Simulation summary

Q: What does GFN1-xTB (tight binding) give for GeSi$_{4}$C$_{4}$Sn [R3m, No. 160] (-0.8% equibiaxial strain in (0001))?
A: The density of states within about 0.2 eV of the Fermi energy is 0.103 states/eV per atom.

Q: What does PET-MAD-S 1.6 (machine-learned potential) give for Ga3AlAs4 [Pm] (+2% biaxial strain in the (001) plane, other dimensions held)?
A: The energy relative to the unstrained structure is 9.166 meV atom⁻¹ and the direction-averaged in-plane stress σ$_{ip}$ (positive for tension) is 3.085 GPa.

Q: What does GGA-PBE give for HfZr$_{2}$S$_{6}$ [I4/mmm, No. 139]?
A: The density of states within about 0.2 eV of the Fermi energy is 0.144 states/eV per atom.

Q: What does MACE-MPA-0 (machine-learned potential) give for Ag$_{6}$O$_{2}$ClI [P4/mmm, No. 123]?
A: The atomic volume is 19.1 Å3/atom.

Q: What does SCAN give for TiMoRh$_{3}$Co$_{3}$ [P4mm, No. 99] (-0.8% equibiaxial strain in (001))?
A: The density of states within about 0.2 eV of the Fermi energy is 0.605 states/eV per atom.

Q: What does GGA-PBE give for SrPtSb [P$\bar{6}$m2, No. 187] (+1.5% equibiaxial strain in (0001))?
A: The density of states within about 0.2 eV of the Fermi energy is 0.498 states/eV per atom, the mean Fermi speed is 5.842 10⁵ m/s and the direction-averaged in-plane stress σ$_{ip}$ (positive for tension) is 2.328 GPa.

Q: What does GGA-PBEsol give for PbGe$_{2}$Se$_{3}$ [P$\bar{3}$m1, No. 164] (-0.8% equibiaxial strain in (0001))?
A: The calculated bandgap is 0.00 eV.

Task: estimate the MACE-MPA-0 (machine-learned potential) result for AlMo [Cmmm, No. 65] (remark: without LO-TO splitting).
Answer: highest-frequency Γ mode without LO–TO splitting 280 1/cm

Q: What does GFN1-xTB (tight binding) give for CoNi$_{2}$Si$_{6}$ [I4/mmm, No. 139] ([001]–[100] shear strain: +6.75%) (remark: doubtful: this method may have relaxed the cell to another structure than the given one)?
A: The energy relative to the unstrained structure is 5.360 meV atom⁻¹ and the shear stress is 2.709 GPa.

Task: estimate the r²SCAN result for VSnTe$_{4}$ [P3m1, No. 156].
Answer: density of states within about 0.2 eV of the Fermi energy 0.650 states/eV per atom, spin polarisation near the Fermi level 53.97 % and maximum atom-resolved spin moment 1.895 μ_B

Q: What does GGA-PBE give for NbCrSi [P$\bar{6}$2m, No. 189] (uniaxial strain ∥ [11$\bar{2}$0]: +0.8%)?
A: The atomic volume is 14.1 Å3/atom.

Task: estimate the AM05 result for YInO3 [R32].
Answer: average electron effective mass 0.33 m₀